* low-density non-crystalline InGaZnO4 (mass density 4.75 g/cm³), O atom (bonded to 2 Ga and 1 Zn at 1.83 to 2.07 Å), defect-free, quenched sample 6: r²SCAN (remark: such values missed their lab check; a learned potential made the glass) quadrupole coupling C_Q of ¹⁷O -4.98 MHz, field-gradient asymmetry η 0.86